Simulation summary

* cleavage of the Si–N bond in the cluster model Si(OSiH3)2(NH2)–NHSiH3 of silicon oxynitride by HF with H3PO4 in water, with 3 extra water molecules treated explicitly, 1 mol L⁻¹ preassembled etchant, via an associative pathway: ωB97M-V/C-PCM//B3LYP-D4 (remark: this method missed its lab check) Gibbs energy of the seventh transition state relative to the separated reactants (Si-N breaks, 25 °C) -12.9 kJ/mol, Gibbs energy of the product complex relative to the separated reactants (25 °C) -67.7 kJ/mol